Computed values

compound, functional, remark, "energy change of the surface reaction, each species adsorbed on its own [eV]"
the reaction CH3O* → HCHO* + H* on Rh(211), RPBE//rev-vdW-DF2, not checked against measurements, 0.00